ordered Mg0.5Cd0.5SnO3 (R3) / PBEsol / formation energy per atom -1.83 eV per atom
In6As5P (Cm) / PBEsol+D3 (remark: doubtful: it includes the strain energy of another functional's geometry) / formation energy per atom -0.18 eV per atom
In2GaSb3 (P3m1) / PBE / formation energy per atom -0.13 eV per atom
HgSb4 (P21/c) / SCAN (remark: doubtful: it includes the strain energy of another functional's geometry) / formation energy per atom 0.09 eV per atom
ordered Al0.5Ga0.5BN2 (Amm2) / PBEsol / formation energy per atom -0.89 eV per atom
WReS2Te2 (Pm), sheet, 1 layer / PET-OMAD-S (machine-learned potential) (remark: doubtful: it includes the strain energy of another functional's geometry) / formation energy per atom -0.27 eV per atom
BiSbSTe2 (R3m), two-dimensional structure, 1 layer thick / r2SCAN+D3(BJ) (remark: doubtful: it includes the strain energy of another functional's geometry) / formation energy per atom -0.22 eV per atom
WMoS4 (Cm), sheet, 1 layer / PBE (remark: doubtful: it includes the strain energy of another functional's geometry) / formation energy per atom -0.89 eV per atom
TiNiGe (Pnma) / LDA / formation energy per atom -0.73 eV per atom
YScIn2Al8N12 (Cm) / PBE / formation energy per atom -1.17 eV per atom
B3 aluminum arsenide / LAK (remark: doubtful: it includes the strain energy of another functional's geometry) / formation energy per atom -0.59 eV per atom [experiment: formation enthalpy -0.6 eV/atom]
Al3As2Sb (Imm2) / PET-OMat-S (machine-learned potential) / formation energy per atom -0.35 eV per atom
ScGaIn2O6 (R3) / SevenNet-l3i5 (machine-learned potential) / formation energy per atom -2.09 eV per atom
Ca3Ag3AsP2 (P-62m) / r2SCAN / formation energy per atom -0.88 eV per atom
CaMgH4 (P21/m) / LDA / formation energy per atom -0.60 eV per atom
TiSi6C7 (R3m) / vdW-DF2 (remark: doubtful: it includes the strain energy of another functional's geometry) / formation energy per atom -0.22 eV per atom